First-principles data

crystal, system, theory, remark, result
adsorbed CH3Br on Si-terminated C54-TiSi2(111), -, RPBE//rev-vdW-DF2, the same calculation in rev-vdW-DF2 missed its lab check, "adsorption energy (negative if bound) 0.19 eV; formation energy (against CH4(g), HBr(g) and H2(g)) 1.03 eV"
amorphous silicon oxycarbide with 9% C and no H (modelled as Si42C10O64), "reaction Si-O + HF → Si-F + H-O of one molecule with one Si-O bond, at one 1.63 Å bond picked as typical, with the attacked Si bonded to 4 O, and the leaving O to 2 Si at an angle of 134° to the bond", PBE0-D3(BJ) on r²SCAN+rVV10 geometries, "barely checked against measurements; the glass is a bond-switching model; probably about 0.2 eV too low, to judge by coupled cluster on molecules; the attacked bond doesn't fully break", transition-state energy (relative to the free gas and the empty glass) 0.89 eV; activation barrier (from the molecule's lowest state beside the bond) 1.14 eV
gas-phase dissociative ionization e⁻ + Si(NMe2)3(NEtMe) → Si(NMe2)2(NEtMe)⁺ + NMe2 + 2 e⁻, -, ωB97M-V//ωB97X-D3(BJ), not checked against measurements, thermochemical threshold energy at 0 K 9.07 eV
amorphous SiO2 with 4.1 OH per nm², "band of the O-H stretch of OH bonded to Si (2 modes per cell) at the reacting site before the step O-H* + SiH2I2 → O-SiH2I* + HI, 1.5 nm² cell", r²SCAN+rVV10, "such values missed their lab check in r2SCAN+rVV10; one small patch, and a learned potential made the glass", harmonic wavenumber (intensity-weighted mean) 3842 cm-1; anharmonic wavenumber (Morse estimate) 3657 cm-1; harmonic wavenumber with D in place of H 2798 cm-1
gaseous Si(NMe2)(OMe)3, name: (dimethylamino)trimethoxysilane, ωB97M-V//ωB97X-D3(BJ), -, N 2p share of the orbital emptied by vertical ionization 68 %; H 1s share of the orbital emptied by vertical ionization 18 %; O 2p share of the orbital emptied by vertical ionization 6 %; root-mean-square radius of the orbital emptied by vertical ionization 1.6 Å
gas-phase dissociation Ir(MeCp)(C2H4)2 → Ir(C2H4)2 + MeCp, -, r²SCAN-D4//ωB97X-D3(BJ), not checked against measurements, bond dissociation energy at 0 K 3.55 eV
Si–O scission in Si(OH)3-OH by H2PO4⁻(aq), "3 further explicit waters, etchant at 1 mol/L, associative path", r²SCAN-D4/SMD//B3LYP-D4, this method missed its lab check, "Gibbs energy of the reactant complex relative to the separated reactants (25 °C) 1.6 kJ/mol; Gibbs energy of the first transition state relative to the separated reactants (Si-O forms and H transfer, 25 °C) 50.2 kJ/mol; Gibbs energy of the intermediate relative to the separated reactants (adduct, 25 °C) 42.0 kJ/mol; Gibbs energy of the second transition state relative to the separated reactants (Si-O breaks, 25 °C) 49.4 kJ/mol; Gibbs energy of the product complex relative to the separated reactants (25 °C) -4.3 kJ/mol"
reaction Ru(dmbd)* → Ru* + dmbd* on Ru(0001), "dmbd: 2,3-dimethylbutadiene", harmonic transition-state theory on rev-vdW-DF2, this method missed its lab check on barriers; DFT didn't follow the whole path, "log10 of the forward rate constant in s⁻¹ (200 °C) 4.7; log10 of the forward rate constant in s⁻¹ (300 °C) 5.8; log10 of the forward rate constant in s⁻¹ (400 °C) 6.7; log10 of the backward rate constant in s⁻¹ (300 °C, per site at unit coverages) 5.1"